DFT results

ScGe3O6H3 (R3m) by DFT-PBEsol => electron effective mass m* 0.80 m₀
Pb5SnSeTe5 (No. 6) by DFT (r2SCAN) (remark: doubtful) => electron effective mass m* 0.19 m₀
Ge4SnO5 (No. 79) by DFT (r2SCAN) => electron effective mass m* 0.77 m₀
Zn4HgTe5 (No. 160) by WC => electron effective mass m* 0.05 m₀
C6Cl2N2S4 (No. 14), at 6 GPa by DFT (LDA) (remark: doubtful: the gap is so narrow that the bands may be inverted) => electron effective mass m* 0.88 m₀
C6H2B2Cl2S4 (P-1), at 2 GPa by mTASK (remark: doubtful) => electron effective mass m* 1.52 m₀
TeSeO4 (No. 46), (100) biaxial strain, ε = -4.5% by DFT (r2SCAN) => electron effective mass m* 0.45 m₀
HgPb2S2Te (No. 119) by DFT (r2SCAN) => electron effective mass m* 0.82 m₀
2H-CuYO2 (No. 194), (10-10) biaxial strain, ε = -2.4% by hybrid DFT (HSE06) => electron effective mass m* 0.69 m₀
Ga2Te2S3 (C2/m) by optB86b-vdW => electron effective mass m* 0.45 m₀
Na2CsAsSe4 (No. 121) by AK13 => electron effective mass m* 1.44 m₀
Sn6H16O4P2 (No. 2), (100) biaxial strain, ε = +0.75% by HSE06+D3 => electron effective mass m* 0.59 m₀
C5H5NO (No. 92), at 4 GPa by rVV10 (remark: doubtful) => electron effective mass m* 2.27 m₀
SnHf2S5Se (No. 156), (0001) biaxial strain, ε = -3% by r²SCAN+D3(BJ) => electron effective mass m* 0.45 m₀
RhSrNaF6 (No. 149), ε_biax = +2.4% in the (0001) plane, all other strains zero by DFT-PBEsol (remark: doubtful) => electron effective mass m* 4.59 m₀
CsRbNiH4 (I-4m2), on the lattice of CsRbPdH4 by DFT (r2SCAN) => electron effective mass m* 0.66 m₀
Cs2Te3 (Cmc21), +1% uniaxial strain along [100] by DFT-PBEsol => electron effective mass m* 0.53 m₀
C2H6O6 (No. 14), at 3 GPa by optPBE-vdW => electron effective mass m* 4.19 m₀
Al4In2As3P3 (No. 156), (0001) biaxial strain, ε = -1.5% by DFT (r2SCAN) => electron effective mass m* 0.33 m₀
CaK2H4 (No. 139) by MS-B86bl => electron effective mass m* 0.94 m₀
ZrLuNO2 (No. 74) by DFT (r2SCAN) => electron effective mass m* 0.42 m₀
Mg2PSb3 (No. 36) by DFT (r2SCAN) => electron effective mass m* 0.43 m₀
carbon diselenide (No. 136) by optB86b-vdW => electron effective mass m* 1.25 m₀
WSe2 (P-6m2), at 8 GPa by DFT (LDA) => electron effective mass m* 0.41 m₀
B2SbAs (No. 8), uniaxial [100] strain of +2% by HSE12s => electron effective mass m* 0.29 m₀
Sr2CaSe3 (Cmcm), +3.38% shear strain between [001] and [010] by DFT-PBEsol (remark: doubtful) => electron effective mass m* 0.50 m₀
Hg3SnS4 (No. 215), (001) biaxial strain, ε = +1% by DFT (LDA) (remark: doubtful: the gap is so narrow that the bands may be inverted) => electron effective mass m* 0.28 m₀
Pb3H4Br2 (No. 164) by MS2 => electron effective mass m* 0.90 m₀
In2Ga4AlAs7 (R3m) by DFT (r2SCAN) => electron effective mass m* 0.04 m₀
AlBiZnSeTe3 (No. 1) by DFT-PBEsol => electron effective mass m* 0.28 m₀
Ga6InP3As4 (No. 160) by DFT-PBEsol => electron effective mass m* 0.05 m₀
CaSr3O4 (No. 221) by hybrid DFT (HSE06) => electron effective mass m* 0.52 m₀